{"formula": "ScInY2N4", "sg": "C2/m", "xc": "PET-OMat-S+D3(BJ) (machine-learned potential)", "remark": "without LO-TO splitting", "maximum zone-center phonon frequency (no LO-TO splitting) [cm^-1]": 579}
{"formula": "InGa3AsSb3", "sg": "R3m", "case": "-4.5% biaxial strain in the (0001) plane, other dimensions held", "xc": "DFT (r2SCAN)", "remark": "without LO-TO splitting", "maximum zone-center phonon frequency (no LO-TO splitting) [cm^-1]": 269}
{"formula": "HfAuCuAl", "sg": "F-43m, No. 216", "xc": "DFT-PBEsol", "remark": "without LO-TO splitting", "maximum zone-center phonon frequency (no LO-TO splitting) [cm^-1]": 226}
{"formula": "Ta4Au", "sg": "Fmmm, No. 69", "case": "(010) plane strained biaxially by -1%", "xc": "PET-OMAD-S (machine-learned potential)", "remark": "without LO-TO splitting", "maximum zone-center phonon frequency (no LO-TO splitting) [cm^-1]": 165}
{"formula": "Rb2TaSBr5", "sg": "I4mm, No. 107", "case": "same cell size and shape as Cs2TaSBr5", "xc": "DFT-PBEsol", "remark": "without LO-TO splitting", "maximum zone-center phonon frequency (no LO-TO splitting) [cm^-1]": 464}
{"formula": "ScAl2N3", "sg": "P3m1, No. 156", "xc": "DFT-PBEsol", "remark": "without LO-TO splitting", "maximum zone-center phonon frequency (no LO-TO splitting) [cm^-1]": 765}
{"formula": "CaSc2Ir3", "sg": "P4/mmm, No. 123", "xc": "DFT (r2SCAN)", "remark": "without LO-TO splitting", "maximum zone-center phonon frequency (no LO-TO splitting) [cm^-1]": 320}
{"formula": "Lu2TaBiO8", "sg": "C2", "xc": "DFT (r2SCAN)", "remark": "without LO-TO splitting", "maximum zone-center phonon frequency (no LO-TO splitting) [cm^-1]": 794}
{"formula": "W2CuNi", "sg": "Pmm2, No. 25", "xc": "DFT (r2SCAN)", "remark": "doubtful: differences from other cells or methods may come from unequal k-meshes, smearings or other settings; without LO-TO splitting", "maximum zone-center phonon frequency (no LO-TO splitting) [cm^-1]": 246}
{"formula": "TiNb2CN2", "sg": "P-3m1, No. 164", "xc": "PET-OMAD-S (machine-learned potential)", "remark": "without LO-TO splitting", "maximum zone-center phonon frequency (no LO-TO splitting) [cm^-1]": 647}
{"formula": "BaScGaTe4", "sg": "P-42m, No. 111", "xc": "MACE-MPA-0 (machine-learned potential)", "remark": "without LO-TO splitting", "maximum zone-center phonon frequency (no LO-TO splitting) [cm^-1]": 260}
{"formula": "EuAgSF", "sg": "P4/nmm", "xc": "SevenNet-0 (machine-learned potential)", "remark": "without LO-TO splitting", "maximum zone-center phonon frequency (no LO-TO splitting) [cm^-1]": 284}
{"formula": "CaMg2Cd2", "sg": "I4/mmm, No. 139", "case": "same cell size and shape as CaMg2Zn2", "xc": "HSE12s", "remark": "without LO-TO splitting", "maximum zone-center phonon frequency (no LO-TO splitting) [cm^-1]": 280}
{"formula": "SiN2", "sg": "Pa-3, No. 205", "case": "ε_[111] = -2%, uniaxial", "xc": "DFT (r2SCAN)", "remark": "without LO-TO splitting", "maximum zone-center phonon frequency (no LO-TO splitting) [cm^-1]": 1056}
{"formula": "Ta2NiAl3", "sg": "R-3m, No. 166", "xc": "DFT (r2SCAN)", "remark": "without LO-TO splitting", "maximum zone-center phonon frequency (no LO-TO splitting) [cm^-1]": 559}
{"formula": "TaNbN", "sg": "P4/nmm", "xc": "DFT (r2SCAN)", "remark": "without LO-TO splitting", "maximum zone-center phonon frequency (no LO-TO splitting) [cm^-1]": 564}